| Formula | Space group | Method | Result |
|---|---|---|---|
| RbTeS$_3$ | #2 | r2SCAN+rVV10 | mean Bader basin volume (Rb) 27.5 Å³; mean Bader basin volume (Te) 23.7 Å³; mean Bader basin volume (S) 31.6 Å³ |
| Ba$_2$SnBi$_2$ | #36 | r2SCAN+rVV10 | band centre from the valence band top (filled shells, Bi 6s) -10.67 eV; electrons per atom (filled shells, Bi 6p) 4.3; band centre from the valence band top (filled shells, Bi 6p) -1.89 eV |
| KLuMnS$_3$ | #63 | HSE | theoretical band gap 3.2 eV |
| ZrMo2Fe9 | R-3m | r²SCAN | states at the Fermi level 0.55 per eV per atom |
| Pd$_2$ZnIn$_2$ | #164 | r²SCAN | states at the Fermi level per eV per atom of its element (Pd 4d) 0.16; states at the Fermi level per eV per atom of its element (Zn 3d) 0.008; states at the Fermi level per eV per atom of its element (In 5s) 0.065; states at the Fermi level per eV per atom of its element (In 5p) 0.35 |
| Cs2RhBr5 | I4mm | r2SCAN+rVV10 | mean electron mass 1.10 electron masses |
| La$_3$Pd$_8$Zn$_3$ | #12 | r²SCAN | energy of formation -0.7 eV per atom |
| BaHf$_3$N$_4$ | #194 | r²SCAN | states at Fermi level with spin-orbit coupling 0.26 per eV per atom |
| ScTi | #59 | r²SCAN | states at the Fermi level 0.92 per eV per atom |
| CeCrOSe$_2$ | #12 | r²SCAN | net moment 0.8 μB per atom |
| CaAgGa3 | Cmcm | r²SCAN | plasma frequency 5.44 eV; rms Fermi velocity 8.50 ×10⁵ m/s; resistivity times mean free path 15.1 ×10⁻¹⁶ Ω m²; lowest plasma frequency 5.06 eV; highest plasma frequency 5.81 eV; resistivity times mean free path along best axis 13.8 ×10⁻¹⁶ Ω m² |
| Y2O2(CN2) | P-3m1 | r²SCAN | field gradient Vzz (Y) 5.82 ×10²¹ V/m²; field gradient's asymmetry (Y) 0.00; field gradient Vzz (C) -4.22 ×10²¹ V/m²; field gradient's asymmetry (C) 0.00; field gradient Vzz (O) -0.72 ×10²¹ V/m²; field gradient's asymmetry (O) 0.00 |